Computed values

Co2Al3 [R-3m], (10-11) surface, 7.1 Å film | HSE12 | E_vac − EF 4.18 eV
rhombohedral SnSbAs2 [R3m] | DFT (LDA) | density of electronic states g(E) within roughly 0.4 eV on either side of the Fermi level 0.422 states/eV per atom